Computed values

formula & symmetry & method & theoretical density [g cm⁻³] & energy relative to competing phases [meV atom⁻¹] & energy of cohesion [eV atom⁻¹] & Fermi-level density of states [per eV per atom] \\
\hline
TlCu3Ti2S5 & P-6m2 & r²SCAN & 5.42 & 165 & 4.27 & 0.25 \\